Ga4SeS3Te2 in Cm / HSE06 / computed band gap: 2.9 eV
SrMg2Rh in R3m / PBEsol / resistivity times mean free path, ρλ (mean over directions): 18.87 10⁻¹⁶ Ω m² / resistivity times mean free path, ρλ (in the basal plane): 17.00 10⁻¹⁶ Ω m² / resistivity times mean free path, ρλ (along c): 24.19 10⁻¹⁶ Ω m² / Poisson's ratio (Hill average): 0.315 / longitudinal speed of sound in a polycrystal: 3.966 km/s / transverse speed of sound in a polycrystal: 2.060 km/s
SiO2 (silicon(IV) oxide) in C222_1, at p = 6 GPa / r2SCAN / shear modulus (Hill average): 24.31 GPa / Young's modulus (Hill average): 63.20 GPa / Poisson's ratio (Hill average): 0.300; vs lab value: SiO2 (amorphous) at ambient pressure: Poisson's ratio 0.17 (glass); SiO2 (amorphous, vitreous silica) at ambient pressure: shear modulus 31.3 GPa; SiO2 (amorphous, vitreous) at ambient pressure: Young's modulus 73 GPa (298 K)
Tl2HSBr in P21/m / PBEsol / static dielectric constant: 31
YNi2P2 in P-3m1 / PBEsol / density of states within about 0.2 eV of the Fermi level: 0.694 states/eV per atom / Drude plasma energy (mean over directions): 4.753 eV / Drude plasma energy (in the basal plane): 4.797 eV / Drude plasma energy (along c): 4.664 eV / resistivity times mean free path, ρλ (mean over directions): 11.13 10⁻¹⁶ Ω m² / resistivity times mean free path, ρλ (in the basal plane): 10.55 10⁻¹⁶ Ω m²
ordered Mo0.5W0.5 in Amm2 / r2SCAN / density: 14.72 g/cm³ / mean distance to the nearest neighbour: 2.734 Å / lattice constant a: 4.465 Å / lattice constant b: 6.323 Å / lattice constant c: 8.942 Å / mean distance from the Mo site to its 14 nearest neighbours: 2.918 Å
CuAg2 in Fmmm / r2SCAN (remark: doubtful: the cells may differ in a second way, such as a distortion that only some of them made, so their differences needn't come from the stated change) / volume: 15 Å³/atom
Mg2NiN2 in C2/m, +1.5% biaxial strain in the (001) plane / PET-MAD-S 1.6 (machine-learned potential) / volume: 12 Å³/atom
NiCu4 in I4/m, -2.4% (001) biaxial strain / EAM (force field) / energy relative to the unstrained cell: 7.000 meV/atom / mean in-plane stress, positive in tension: -4.249 GPa
NbMnRuIr in F-43m, +1% biaxial strain parallel to (111), zero out-of-plane strain / PET-OMat-S (machine-learned potential) / energy relative to the unstrained cell: 5.239 meV/atom / mean in-plane stress, positive in tension: 5.360 GPa
Zr2Pt2GaSb in I-42d / r2SCAN (remark: doubtful) / mean electron effective mass: 0.96 m_e
HfAu2 in P6/mmm / PET-OMat-S (machine-learned potential) / formation energy: -0.5 eV/atom
Zn2SnGeP4 in I-4, +2.4% shear deformation between [100] and [001] / PBEsol (remark: doubtful) / mean electronic relative permittivity: 12.45 / long-wavelength refractive index (mean over directions): 3.529
Rh3MgIn2 in P-3m1 / PBEsol / bulk modulus: 163 GPa
AgCuCdSnS4 in I-4 / HSE06 / hole mass (harmonic mean over directions): 0.375 m_e
Cu2AlS3 in Cm / MACE-MPA-0 (machine-learned potential) / volume: 18 Å³/atom